Simulation summary

crystal, space group, theory, conduction-band effective mass [mₑ]
Cu4Ga3AlSe8, P1, r2SCAN, 0.12
Ag2NpSe3, P31m, r²SCAN+rVV10, 39.00
tetragonal Sr3AsBrCl2, "P4/mmm, no. 123", r²SCAN+rVV10, 0.43
monoclinic K2U2SnTe6, "C2/m, no. 12", r²SCAN+rVV10, 2.90
trigonal RbPaV2O8, "P-3m1, no. 164", r2SCAN, 2.20
orthorhombic calcium bromide, -, r²SCAN+rVV10, 0.83
rhombohedral Na2Pb(CO3)2, "R-3, no. 148", r2SCAN, 0.77
cubic SrCd3Ti4O12, "Im-3, no. 204", r2SCAN, 0.95
tetragonal Cs2TlIBr2, "I4/mmm, no. 139", r²SCAN+rVV10, 0.40
orthorhombic Cs2Cu2ZrSe4, "C222, no. 21", r²SCAN+rVV10, 0.63
orthorhombic BaPbSe2, "Pmm2, no. 25", r²SCAN+rVV10, 0.28
tetragonal Ba5Y8Ni4O21, "I4/m, no. 87", r²SCAN+U, 2.80
monoclinic gallium vanadate, "C2/m, no. 12", r2SCAN, 2.70
rhombohedral KCd2Zn2As2P, "R-3m, no. 166", r2SCAN, 0.09
triclinic C8H30N4O12P4, "P-1, no. 2", r²SCAN+rVV10, 1.60
tetragonal Cs2PbCdO4, "I-4, no. 82", r2SCAN, 0.43